DFT results

aqueous cleavage of the Si-O bond of Si(CH2SiH3)(OH)2-OSiH3 (a cluster model of a low-k film or a silane's monolayer) by water, associative pathway in pure water, 3 extra explicit H2O | LC-ωPBE-D3(BJ)/SMD//B3LYP-D4 (remark: this method missed its lab check) | Gibbs free energy barrier at 25 °C (largest rise from the reactants or any preceding minimum): 102.1 kJ mol⁻¹ | log10 of the per-bond transition state theory rate in s⁻¹ at 25 °C in pure H2O: -5.1
atomic S adsorbed on hydroxylated α-Al2O3(0001), with 15.3 bridging OH per nm², coverage of 0.73 × 10¹⁴ cm⁻² | r²SCAN+rVV10 (remark: not checked against measurements) | E_ads (negative for stable adsorption): -1.53 eV
near-surface outward diffusion of atomic C in the Al-terminated RuAl(100) slab, carbon at 1.4 atoms per nm², moving from its lowest energy minimum at depths of 2.15 to 4.3 Å to its lowest at depths up to 2.15 Å | RPBE + harmonic transition-state theory on rescaled rev-vdW-DF2 geometries and vibrations (remark: not checked against measurements) | log₁₀ k (T = 200 °C, k in s⁻¹): -8.5 | log₁₀ k (T = 300 °C, k in s⁻¹): -4.7 | log₁₀ k (T = 400 °C, k in s⁻¹): -2.1
dissociative electron ionisation of an isolated AsO(OH) molecule giving neutral As(OH), O⁺ and 2 outgoing electrons | r²SCAN-D4//ωB97X-D3(BJ) (remark: not checked against measurements) | minimum energy thermochemically required for the reaction at 0 K: 19.30 eV
wurtzite-type GaN with scandium substituted on 50% of the cation sites, (0001) film, in-plane biaxial strain -3%, a single quasi-random Ga24Sc24N48 configuration, best (lowest) unconstrained path found for reversing P in 48 f.u. | LDA (remark: not checked against measurements) | barrier height for polarization switching: 80.0 meV per formula unit
monoclinic ZrO2 in P21/c, interstitial F, net spin 2 μB at charge +1 and 1 μB at charge 0, in a metastable form at charge 0 | HISS (remark: the same atoms are lower as another defect; such values missed their lab check) | effective mode energy in charge state +1, one-dimensional +1/0 configuration coordinate: 34 meV | ΔE_rel at q = 0, initial geometry q = +1: 1.72 eV | Huang–Rhys factor S for relaxation in charge state 0 from the geometry of charge state +1: 43 | effective mode energy in charge state 0, one-dimensional +1/0 configuration coordinate: 36 meV | spectral width of the emission at T = 0 K (e⁻ capture, initial q = +1): 0.64 eV
NF3 adsorbed on bare Si0.5Ge0.5(100), with buckled dimers (p(2×2)), coverage 0.82 per nm², intact | HSE06-D3//r²SCAN+rVV10 (remark: the same calculation in r2SCAN+rVV10 missed its lab check; one random arrangement of the alloy; at best metastable, as a reacted form is lower in r2SCAN+rVV10) | E_ads (negative for stable adsorption): -0.17 eV
gas-phase reaction InCl2(OMe) → InHCl2 + HCHO | PBE0-D3(BJ) | magnitude of the imaginary vibrational frequency at the first-order saddle point: 624 cm⁻¹ | breaking C-H bond length in the transition state: 1.686 Å | breaking In-O bond length in the transition state: 2.206 Å | d_TS(In-H), forming bond: 1.839 Å
fragmentation of an isolated Co(CO)2(NO)(N2) molecule into Co(CO)2(N2)⁻ and NO upon electron attachment | B2GP-PLYP-D3(BJ)//ωB97X-D3(BJ) (remark: not checked against measurements; the double hybrid and the other functionals disagree) | minimum energy thermochemically required for the reaction at 0 K: -3.06 eV
In2O3 in the amorphous state, O atom (of a hydroxyl; neighbours In at 2.20 Å (which has 4 O), In at 2.50 Å (6 O), In at 2.52 Å (6 O); H at 0.993 Å; 0.99 Å from the defect) at interstitial H (charge -1; as a hydroxyl; nearest metals In at 2.3 Å, In at 2.6 Å, In at 2.7 Å, In at 2.8 Å and In at 3.0 Å) | LAK on r²SCAN geometries (remark: such values missed their lab check; a learned potential made the glass; it may ionize in a larger cell; metals trap two of the electrons, and in HSE06 such forms are almost never as stable as charge +1; includes a lasting rearrangement of the glass; the sign means little, as η is near 1) | ¹⁷O quadrupole coupling constant (C_Q): 4.48 MHz | asymmetry parameter η of the electric field gradient tensor: 0.95
breaking of the Si-O bond in a cluster model of SiO2, Si(OH)F2-OSi(OH)3, on reaction with F⁻ in the aqueous phase, with 3 extra explicit water molecules and 1 M etchant, via an associative route | LC-ωPBE-D3(BJ)/SMD//B3LYP-D4 (remark: this method missed its lab check) | G(product complex) − G(separated reactants) at 25 °C: -9.2 kJ mol⁻¹
polar orthorhombic ZrO2 whose cation sites are 6.25% La and 6.25% Al, with 3.12% of the O sites vacant to compensate, fully relaxed (zero stress), one Zr28La2Al2O62 SQS realization, single ferroelectric domain, Voigt axes 1 ∥ long lattice vector and 3 ∥ P counted from fluorite | r²SCAN+rVV10 (remark: the polar phase is strongly distorted) | clamped-ion contribution to the piezoelectric constant e33: 0.49 C/m2 | e33 (internal-strain contribution): -2.08 C/m2 | unrelaxed-ion elastic constant C33: 423 GPa
H/Si(111), neutral Ga atom on Si's site, 1.15 nm² surface cell | r²SCAN+rVV10 | mean Ga–host bond length with Ga in the top atomic layer: 2.41 Å | average Ga–host bond length for Ga in the second atomic layer: 2.39 Å | ⟨d(Ga–host)⟩ for Ga in atomic layer 3: 2.39 Å | mean length of the Ga atom's bonds to the host (in the fourth atomic layer): 2.38 Å | mean length of the Ga atom's bonds to the host (in the eighth atomic layer): 2.38 Å | mean length of the Ga atom's bonds to the host (in the top atomic layer, without that site's H): 2.34 Å
dissociation of adsorbed Ta(CH3O)(NH3) to adsorbed Ta(NH3) and CH3O on N-terminated ε-TaN(10-11) | rev-vdW-DF2 (remark: this method missed its lab check) | E_a from the adsorbed reactant: 1.09 eV
bare, unpassivated (100) TiN, C atom (bonded to 2 H, N and C) of intact adsorbed BuNH2, coverage 0.86 × 10¹⁴ cm⁻² | r²SCAN+rVV10 | minimum C–H bond length: 1.09 Å | max. C-H bond distance: 1.10 Å | bond distance R(C–N): 1.48 Å | bond length d(C-C): 1.52 Å | vertical offset Δz from the highest non-H atom of the pre-adsorption surface: 3.2 Å
orthorhombic Ni5Al3 in Cmmm, substitutional Ni on the Al sublattice paired with a single Al vacancy, a < b setting | RPBE + transition-state theory with r²SCAN vibrations (remark: the same calculation in r2SCAN missed its lab check on diffusion in compounds; a lower path may exist; a lower form of the defect may exist) | base-10 logarithm of the b-axis defect diffusivity in cm²/s at 300 °C: -17.0
TaCl5* + H* -> TaCl4* + HCl* step on the Al-terminated Al3Ta(110) slab | rev-vdW-DF2 (remark: this method missed its lab check; only an estimate, as no saddle converged) | activation barrier with respect to the separately adsorbed reactants: 0.77 eV
β-Ga2O3 in C2/m, Zn(Ga) center, charge +1, spin 1, on the Ga site with 4 O at a mean 1.84 Å, about Cs symmetry, nucleus: Ga with 6 O at 1.92 to 2.06 Å, 2.04 Å from the atom with the most spin, mean of 2 alike | r²SCAN on HSE06 geometries (remark: the sign means little, as η is near 1) | ⁶⁹Ga quadrupolar coupling constant C_Q: 10.8 MHz
zinc-blende SiC, (V(C)–H(i)) defect complex, 3C polytype, charge 0, spin 1/2, about C2v symmetry, nucleus: H with 2 Si at 1.63 to 1.66 Å, part of the defect, 1.63 Å from the atom with the most spin | DD-PBE0 on HSE06 geometries | ¹H isotropic hyperfine coupling constant: -62.6 MHz | electron–nuclear dipolar coupling A_dip of ¹H (A∥ = A_iso + 2A_dip): 22.2 MHz | net unpaired spin inside the atomic Voronoi polyhedron: 0.155 electrons
an O vacancy with added Cl near the interface of amorphous HfO2 on amorphous In3GaZn2O8, 0.1 Å into the amorphous HfO2 from interface 1 | HSE06 (remark: one site in one model; a lower structure may be missing; not checked against measurements) | passivation energy with respect to molecular Cl2 for E_F at midgap of amorphous In3GaZn2O8 (exothermic < 0): 0.53 eV | ΔE of the reaction defect + HCl → passivated defect + 1/2 H2 at E_F = midgap of amorphous In3GaZn2O8 (ΔE < 0 exothermic): 1.50 eV
single molybdenum adatom on one pseudomorphic layer of Mo on Ru(0001) | r²SCAN+rVV10 (remark: this method missed its lab check on metal adatoms; the added element's arrangement is assumed) | energy change on adsorbing an isolated atom on the surface (negative if bound): -5.017 eV
amorphous indium gallium zinc oxide with an atomic ratio of In:Ga:Zn = 2:1:1, O atom (bonded to 2 In, 1 Ga and 1 Zn; to 2 In and 1 Ga without the defect; 2.13 Å from the defect) at an O vacancy (charge 0; the missing O was bonded to 3 In and 1 Ga; nearest metals In at 1.5 Å, In at 1.9 Å, Ga at 2.4 Å, In at 2.8 Å and Zn at 3.2 Å) | r2SCAN (remark: such values missed their lab check; a learned potential made the glass; includes a lasting rearrangement of the glass) | ¹⁷O quadrupole coupling constant (C_Q): 4.23 MHz | asymmetry parameter η of the electric field gradient tensor: 0.36
Al(CH2CHCH2) on Al/Co-terminated CoAl(110) | rev-vdW-DF2 (remark: this method missed its lab check) | energy of formation from Al(s), CH4(g) and H2(g): 1.24 eV
bond scission in a free Bi(NH2)3 molecule to form Bi(NH2)2 and NH2 | ωB97M-V//ωB97X-D3(BJ) (remark: not checked against measurements) | D_0: 2.49 eV
the aqueous cleavage of the Si-Si bond of SiH2(SiH3)-SiH3 (a cluster model of silicon) by two HF, 3 further explicit waters, etchant at 1 mol/L, its parts already together, direct path with no adduct | DLPNO-CCSD(T)/CBS//B3LYP-D4 plus ωB97M-V/SMD solvation (remark: this method missed its lab check) | Gibbs free energy barrier at 25 °C (largest rise from the reactants or any preceding minimum): 136.9 kJ mol⁻¹ | log10(k_Eyring/s⁻¹) per bond at 25 °C with 1 mol/L pre-associated etchant: -11.2
cleavage of the Y–O bond by H2O2 (O–O bond retained) in water for the Y(OH)2(H2O)-OY(OH)2(H2O) cluster model of Y2O3, 3 additional explicit waters, etchant concentration 1 mol/L, via initial coordination of the entering group to the metal | PBE0-D3(BJ)/SMD//B3LYP-D4 (remark: this method missed its lab check; includes the metal's uptake of water; the metal may hold too few waters; forms with a further bridge, which can be much lower, were left out) | free energy of the pre-reaction complex with respect to the isolated reactants at 25 °C: -43.8 kJ mol⁻¹ | G(TS1) − G(separated reactants) for Y–O formation at 25 °C: -30.9 kJ mol⁻¹ | ΔG for forming the first intermediate, with the bond unbroken and a new non-water ligand on the metal, from the separate reactants at 25 °C: -35.3 kJ mol⁻¹ | relative Gibbs energy of TS2 (2 H transfers, 25 °C, separated reactants = 0): -28.0 kJ mol⁻¹ | relative Gibbs energy ΔG of INT2 (bond uncleaved, incoming non-water group bound to the metal, 25 °C, separated reactants as zero): -69.1 kJ mol⁻¹ | free energy of the third transition state (Y-O bond breaking) with respect to the isolated reactants at 25 °C: -25.4 kJ mol⁻¹
gas-phase dissociative electron attachment e⁻ + InEt2(hmds) → InEt2⁻ + hmds, hmds: bis(trimethylsilyl)amido | PBE0-D3(BJ)//ωB97X-D3(BJ) (remark: not checked against measurements) | minimum energy thermochemically required for the reaction at 0 K: 2.32 eV
gas-phase reaction AlMe2(nPr) → AlMe2 + nPr | a collision-limit estimate on CCSD(T)//PBE0-D3(BJ) (remark: not checked against measurements) | upper limit of log10 k∞ (k∞ in s⁻¹) at 200 °C: -16.9 | upper limit of log10 k∞ (k∞ in s⁻¹) at 300 °C: -10.6 | upper limit of log10 k∞ (k∞ in s⁻¹) at 400 °C: -6.1
monoclinic (P21/c) Hf0.5Zr0.5O2 with Y on 9.38% of the cation sites and P on 9.38% of the cation sites, stress-free, one quasi-random Hf13Zr13Y3P3O64 cell | PBEsol (remark: not checked against measurements; a more distorted form of the stress-free monoclinic phase is lower) | average high-frequency dielectric constant ε_∞: 4.87
reaction CH3CHC* → CH2CHC* + H* on Si-terminated ZrSi2(021) (axes c < a < b) | r²SCAN+rVV10//rev-vdW-DF2 (remark: the same calculation in rev-vdW-DF2 missed its lab check) | E_a from the adsorbed reactant: 1.11 eV
O-deficient t-HfO2 (P42/nmc) with 3.12% of O sites vacant and uncompensated, in its most stable orientation for a coherent match to the (001) plane of the polar polymorph under 0% biaxial strain, Hf32O62 supercell | r²SCAN+rVV10 (remark: not checked against measurements) | computed bandgap energy (counting any defect levels): 1.62 eV
amorphous Ta2O5 with 4.7 OH per nm², reaction O-H* + Hf(NMe2)4 → O-Hf(NMe2)3* + HNMe2 (Hf(NMe2)4 = tetrakis(dimethylamido)hafnium) at a full inhibitor layer of acetic acid (bound by AcOH + OH* → C2H3O2* + H2O; 3.9 per nm²), less one molecule per cell,, 1.27 nm² cell | HSE06-D3(BJ)//r²SCAN+rVV10 (remark: not checked against measurements; from a constrained structure, not a true saddle; one patch of a glass that a learned potential made; the slab has a lower form) | transition-state energy relative to the separated reactants: -1.62 eV